DFT results

compound  system  theory  remark  dopant segregation energy referenced to the mid-film site, negative when segregation is favored [eV per Mg]
free-standing (001) slab of polar orthorhombic (Pca21) Hf₀.₅Zr₀.₅O₂ with 6 cation layers  polar axis c, Hf and Zr in alternating planes, 1×2 cell, with 2 OH⁻ on the positive face and 2 H⁺ on the negative face, doped with 1 Mg for Hf and 1 O vacancy per 53 Å² cell, dopants in the outermost cation layer at the negative face  r²SCAN+rVV10  this method missed its lab check; includes a lasting rearrangement of the host; the doped film is only metastable with the dopants in the middle; includes a rearrangement of a face with the dopants in the middle  -1.228